Calculations on tetragonal AgCu₂SiS₄ (I-42m, no. 121) with DFT-r2SCAN yield a ρ_calc of 4.345 g/cm^3, an average nearest-neighbour interatomic distance of 2.225 angstrom, a lattice parameter a of 5.473 angstrom, a lattice parameter c of 9.985 angstrom and a ⟨d⟩ from the Ag site to its 4 NNs of 2.515 angstrom.
Calculations on orthorhombic Hf₂V₂C₃N (Pmmm, no. 47) with DFT-r2SCAN yield a D(E) averaged from about 0.2 eV below to about 0.2 eV above EF of 0.376 states/eV per atom.
With DFT-HSE06, we obtain for tetragonal Al₂ZnGeN₄ (I-4, no. 82) a computed Eg^dir of 4.113 eV.
With vdW-DF-cx, we obtain for PbHgSnS3 (P3m1) (remark: doubtful: it includes the strain energy of another functional's geometry) a ΔEf of -0.7 eV per atom.
With DFT-PBEsol, we obtain for triclinic Cs₂Na₂HfSe₃S (P1, no. 1) a lowest optical phonon frequency at Γ (imaginary shown as negative) of 23.59 cm^-1, an average high-frequency dielectric constant of 3.471 and a polarization-averaged long-wavelength refractive index of 1.863.
Calculations on monoclinic Rb₃La₃S₃Te₂Se (Cm, no. 8) (in the unit cell of K₃La₃S₃Te₂Se) with DFT-r2SCAN yield a lowest optical phonon frequency at Γ (imaginary shown as negative) of 62.33 cm^-1, an average high-frequency dielectric constant of 5.009 and a polarization-averaged long-wavelength refractive index of 2.238.
Calculations on tetragonal Cu₆TaVS₈ (P-4m2, no. 115) with DFT-PBEsol yield a lowest optical phonon frequency at Γ (imaginary shown as negative) of 45.71 cm^-1, an average κL at 300 K of 7.005 W m⁻¹ K⁻¹, a κL (⊥ c, 300 K) of 6.610 W m⁻¹ K⁻¹, a c-axis κ_lat at 300 K of 7.795 W m⁻¹ K⁻¹ and an orientation-averaged phonon thermal conductivity at 300 K for isotopically pure material of 7.061 W m⁻¹ K⁻¹.
Calculations on K2ClBr (R-3m) with DFT-PBEsol yield an atomic volume of 33 Å³/atom.
With GW (G0W0 from PBE), we obtain for HgBe3S2Se2 (Pmm2) a computed energy band gap of 2.4 eV.
With DFT-HSE06, we obtain for rhombohedral Mg₂CoCu₃ (R-3m, no. 166) a computed energy band gap of 0.0 eV.
Calculations on tetragonal LaRhGe₃ (I4mm, no. 107) (in the unit cell of LaCoGe₃) with DFT-r2SCAN yield a D(E) averaged from about 0.2 eV below to about 0.2 eV above EF of 0.294 states/eV per atom.
Calculations on AgGe2P3 (Cm) with DFT-HSE06 (remark: doubtful) yield a computed energy band gap of 0.3 eV.
Calculations on tetragonal TiSb₂ (I4/mmm, no. 139) with DFT-r2SCAN yield a ρ_calc of 7.557 g/cm^3, an average nearest-neighbour interatomic distance of 2.945 angstrom, a lattice parameter a of 3.664 angstrom, a lattice parameter c of 9.537 angstrom and a ⟨d⟩ from the Ti site to its 10 NNs of 3.042 angstrom.
With AM05, we obtain for monoclinic NaO₂F₂ (C2/m, no. 12) (remark: without LO-TO splitting) an ω_max(Γ) of 1596 cm^-1.
With N12-SX, we obtain for trigonal SrMoF₆ (P312, no. 149) a net magnetic moment μ of 0.2 Bohr magnetons per atom.
With mTASK, we obtain for tetragonal ScInAl₂N₄ (P-4m2, no. 115) (under biaxial strain of +1.6% in the (001) plane) a computed energy band gap of 3.1 eV.
With PET-MAD-S 1.6+D3(BJ) (machine-learned potential), we obtain for monoclinic Hg₂As₃Br (C2/c, no. 15) an atomic volume of 25 Å³/atom.
Calculations on monoclinic Cu₂HgTiSSe₃ (Cm, no. 8) with DFT-r2SCAN yield a computed Eg^dir of 0.425 eV.
Calculations on hexagonal Si₅C (P-6m2, no. 187) with DFT (LDA) yield a D(E) averaged from about 0.4 eV below to about 0.4 eV above EF of 0.125 states/eV per atom.
Calculations on 1T-VS₂ with rVV10 yield an atomic volume of 18 Å³/atom.
As measured, MnAlGe (P4/nmm) has a saturation moment per atom of 0.567 μB (Cu2Sb type, spontaneous moment). With DFT-HSE06, we obtain for C38-type MnAlGe a net magnetic moment μ of 1.2 Bohr magnetons per atom.
With DFT-HSE06, we obtain for hexagonal La₂PtPdP₂ (P-6m2, no. 187) (under biaxial strain of -2% in the (0001) plane) a lowest optical phonon frequency at Γ (imaginary shown as negative) of 56.99 cm^-1.
With DFT-r2SCAN, we obtain for orthorhombic PdPtAu₂Cu₂In₂ (C222, no. 21) a polycrystalline P-wave velocity of 3.758 km s⁻¹, a transverse sound velocity vt of the polycrystalline aggregate of 1.469 km s⁻¹ and an elastic-constant Debye temperature TD of 196.6 K.
Calculations on monoclinic K₃GeSe₃ (C2/m, no. 12) with r2SCAN0 yield a computed Eg^dir of 3.724 eV.